r²SCAN, harmonic run on Sr3Rh2Sb2 in Pbcm finished: one-dimensional root-mean-square displacement of antimony at 298 K from r2SCAN = 0.089 Å